Computed values

Crystal & Symmetry & System & Method & Theoretical band gap [eV] \\
\hline
ScInGa2O6 & R3 & +2.4% biaxial strain in the (0001) plane & HSE06 & 4.11 \\
LiNbO$_{2}$S & Cc & biaxially strained by +2.25% in the (001) plane & HSE06@PBE & 1.70 \\
Pb$_{3}$S$_{2}$Se & P$\bar{3}$m1 & uniaxial [11$\bar{2}$0] strain of +1.5% & PBE & 0.15 \\
HfZrAs2I2 & - & sheet & r²SCAN & 1.05 \\